DFT results

Within PBEsol on HSE06 geometries, the strontium–tantalum complex (Sr_{Hf}–Ta_{Hf}) in o-hafnium oxide [Pca21] (charge -2, spin 1/2, about C1 symmetry, nucleus: Hf with 7 O at 2.03 to 2.25 Å, 3.37 Å from the atom with the most spin) (remark: hardly checked against measurements for such a metal; the electron may be partly the host's own; the isotropic part lacks core polarization) is found to have an isotropic hyperfine coupling constant of ¹⁷⁷Hf of 9.15 MHz and a dipolar ¹⁷⁷Hf hyperfine coupling constant T (A∥ = a_iso + 2T) of -0.42 MHz.